| compound | case | functional | remark | decades of uptake selectivity, TiN(100) over SiO₂, at 250 °C |
|---|---|---|---|---|
| TiN(100) (bare) versus OH-terminated a-SiO₂ at 4.1 per nm² | initial uptake of MoCl5 after the inhibitor (dimethylamino)trimethylsilane (100 Pa; a full layer wherever it stays), under 10 Pa of precursor | transition-state theory on optB88-vdW//r2SCAN+rVV10 (no better than guessing on published processes) | r2SCAN+rVV10 missed its lab check on sticking probabilities; first steps on ideal surfaces, not a film's selectivity; one patch of a glass that a learned potential made; the slab has a lower form; this approach missed its lab check on selectivity | 13.7 |